First-principles data

Crystal	Symmetry	System	Functional	Remark	Result	lab value
beta-quartz SiO$_2$	-	shear strain of +1.2% between the [0001] and [11$\bar{2}$0] directions	non-SCC DFTB (tight binding)	-	energy difference ΔE with respect to the unstrained lattice -0.037 meV atom⁻¹; shear stress σ$_s$ -0.017 GPa	-
In$_2$Ga$_2$Se$_3$Te	P3m1	-	MACE-MPA-0+D3(BJ) (machine-learned potential)	-	atomic volume 27.8 Å3/atom	-
CdMgBr$_2$I$_2$	Pmm2	-	PBE+D3(BJ)+SOC	-	effective mass of electrons 0.32 m_0	-
α-LiFeO2-type LiInO$_2$	-	-	PBEsol+D3(BJ)	-	atomic volume 10.8 Å3/atom	-
β-tin Si	-	under uniaxial strain of +2.4% in the [110] direction, other dimensions fixed	GFN1-xTB (tight binding)	-	computed bandgap 0.00 eV	unstrained Si (diamond structure, Fd-3m): band gap = 1.1 eV (0 K)
LiPtGa$_2$	Fm$\bar{3}$m	-	DFT (PBEsol)	-	elastic stiffness coefficient c$_{44}$ 71.48 GPa; polycrystalline Poisson's ratio ν (Hill average) 0.356	-
Ag$_{11}$CuSn$_4$	Fmm2	+3% equibiaxial strain in (010)	PET-OMAD-S (machine-learned potential)	-	atomic volume 18.3 Å3/atom	-
Ti$_2$V$_2$GeSi	P4mm	-	DFT (PBEsol)	-	mean density of states in a window of roughly ±0.2 eV centred on E$_F$ 0.557 states/eV per atom	-
Ta$_2$PbS$_6$	C2/m	-	PBE+D3(BJ)	-	mean density of states in a window of roughly ±0.2 eV centred on E$_F$ 0.240 states/eV per atom	-
TiMoSi	P3m1	-	DFT (PBEsol)	-	atomic volume 15.5 Å3/atom	-
Pb$_3$HgVP$_4$	P$\bar{4}$3m	P = 8 GPa	DFT (r2SCAN)	doubtful	mean density of states in a window of roughly ±0.2 eV centred on E$_F$ 0.444 states/eV per atom	-
WTiO$_4$	Pmn2$_1$	-	DFT (r2SCAN)	-	atomic volume 10.8 Å3/atom	-
Cu$_3$AsS$_4$	Pmn2$_1$	-1.6% equibiaxial strain in (001)	DFT (r2SCAN)	-	energy difference ΔE with respect to the unstrained lattice 5.446 meV atom⁻¹; mean biaxial stress (tension positive) -2.804 GPa	-
RbNaTa$_2$O$_6$	P4/mmm	-	HSE06@PBE	-	computed bandgap 3.90 eV	-
MoSeS	C2/m	+1% equibiaxial strain in (100)	DFT-LDA	doubtful	effective mass of electrons 0.63 m_0	-
ScCo$_6$InN$_2$	P4/mmm	(001) plane strained biaxially by -3%, remaining dimensions unchanged	DFT (PBEsol)	-	computed bandgap 0.00 eV	-